Formula  Space group  Method  Result
rubidium hexafluorobismuthate (RbBiF₆)  R-3  r2SCAN meta-GGA  theoretical electronic band gap 3.9 eV
Cs₂SiTeSe₂  C2/m  HSE06 hybrid DFT  theoretical minimum vertical gap between the valence and conduction bands 2.34 eV
B2 thorium monotelluride  -  DFT (PBE)  magnetization M 0.0 μB/atom
SnS (dopant: Tl, doping density: 10^19.3/cm³, growth: 650 °C at anion share 1)  -  Ours   (r²SCAN)  log10 hole carrier concentration (cm-3) 20.34; log10 of the compensating charge density in cm⁻³ 15.44; log₁₀(solubility/cm⁻³) 20.58; thermodynamic supersaturation -0.327 eV